Simulation summary

Task: estimate the r²SCAN+rVV10 result for AgAuSe3 in P21/m, No. 11.
Answer: magnetic moment 0.00 μB/atom

Q: What does DD-RSH-CAM give for CaCl2 in P-3m1, No. 164?
A: The offset of the lowest direct gap above the band gap calculated with DD-RSH-CAM is 0.00 eV.

Task: estimate the r2SCAN meta-GGA result for KFe2N2 in I4/mmm, No. 139.
Answer: mean atomic volume 15.6 Å^3/atom

Task: estimate the r²SCANh result for Na2SrTiO4 in I-42m.
Answer: computed energy gap 5.55 eV

Task: estimate the r²SCANh result for BC2N in Pmm2, No. 25.
Answer: computed energy gap 2.70 eV
In the lab, BC2N (phase not stated) shows a band gap of 2.0 eV.

Q: What does r2SCAN meta-GGA give for LuPaRh2 in P21/m, No. 11?
A: The magnetic moment is 0.00 μB/atom.

Task: estimate the HSE06 hybrid DFT result for Lu2Hf2O7 in P1.
Answer: computed energy gap 5.75 eV

Q: What does r²SCANh give for CsLuO2 in R-3m, No. 166?
A: The magnetic moment is 0.00 μB/atom.

Task: estimate the DFT (PBE) result for InBr in Cmcm, No. 63.
Answer: magnetic moment 0.00 μB/atom

Q: What does HSE06 hybrid DFT give for LiTaOF4 in C2/c, No. 15?
A: The computed minimum direct energy gap is 6.12 eV.

Q: What does r2SCAN meta-GGA give for MnNi3 in R-3m, No. 166?
A: The calculated density is 8.56 g/cm^3, the cohesive energy is 4.48 eV atom⁻¹ and the DOS at the Fermi level is 0.662 per eV per atom.

Task: estimate the r²SCAN+rVV10 result for MgMnSe2 in I-42d, No. 122.
Answer: computed energy gap 2.89 eV

Task: estimate the DFT (PBE) result for K8Ni2Se2Cl7 in I4/mmm, No. 139.
Answer: ΔHf -1.55 eV atom⁻¹

Q: What does r2SCAN meta-GGA give for VRh3Ge2 in P21/m, No. 11?
A: The highest magnetic moment on any atom is 1.86 μ_B, the magnetization is 0.00 T, the abs((N_↑ − N_↓)/(N_↑ + N_↓)) at EF is 0.0 % and the energy of the lowest non-ferromagnetic order relative to the ferromagnetic state is -9 meV per magnetic atom.

Task: estimate the HSE06 hybrid DFT result for KBaGaTe5 in I4, No. 79.
Answer: computed minimum direct energy gap 1.02 eV

Task: estimate the r²SCAN+rVV10 result for MgMn3Te4 in I-42m, No. 121.
Answer: ΔE vs. competing phases 52 meV atom⁻¹

Task: estimate the r²SCAN+D4 result for (PH3Cl2)(ICl) in P-1.
Answer: mean atomic volume 21.4 Å^3/atom

Q: What does DFT (PBE) give for LaZn3 in Cmcm?
A: The calculated density is 6.77 g/cm^3.

Task: estimate the DFT (PBE) result for Cr2FeC in Pnma.
Answer: magnetic moment 0.00 μB/atom

Q: What does r²SCAN+rVV10 give for Cs3As2Br9 in P-3m1, No. 164?
A: The magnetic moment is 0.00 μB/atom.

Q: What does r2SCAN meta-GGA give for AgMgAlF6 in Pmma, No. 51?
A: The calculated density is 4.22 g/cm^3, the ΔE vs. competing phases is 23 meV atom⁻¹ and the cohesive energy is 4.73 eV atom⁻¹.

Task: estimate the DFT (PBE) result for SrMgCu in Pnma, No. 62.
Answer: calculated density 3.73 g/cm^3, cohesive energy 2.30 eV atom⁻¹ and DOS at the Fermi level 0.66 per eV per atom

Task: estimate the r2SCAN meta-GGA result for Y5ScO9 in Cm, No. 8.
Answer: magnetic moment 0.00 μB/atom

Task: estimate the r²SCAN+rVV10 result for MgCdTe2 in R3m.
Answer: mean atomic volume 34.0 Å^3/atom